First-principles data

Na2Lu(CO3)2F in C2/c | DFT-r2SCAN | electric field gradient V<sub>zz</sub> at Lu: 5.85 ×10²¹ V/m² | Lu-site field-gradient asymmetry parameter: 0.90 | modulus of the lutetium nuclear quadrupole coupling e²Qq/h: 493 MHz | frequency of the uppermost Lu NQR line: 96.6 MHz | electric field gradient V<sub>zz</sub> at F: -3.88 ×10²¹ V/m² | F-site field-gradient asymmetry parameter: 0.31
TlNdMo2O8 in P4/nnc | DFT-r2SCAN | electron mass m* in the basal (ab) plane: 1.6 m_e | electron effective mass along c: 1.6 m_e
Y(NH<sub>3</sub>)(BH<sub>4</sub>)<sub>3</sub> (monoammine yttrium borohydride) in Cmc2<sub>1</sub> | r2SCAN + spin-orbit coupling | energy separation of the spin-split valence bands: 0.00 meV | spin-orbit-induced spin splitting in the conduction band: 0.00 meV
thallium bismuth copper chloride TlBiCuCl<sub>6</sub> in C2 | r2SCAN+U+rVV10 | avg. Bader charge (Tl): 0.80 e | avg. Bader charge (Bi): 1.75 e | avg. Bader charge (Cu): 1.03 e | avg. Bader charge (Cl): -0.60 e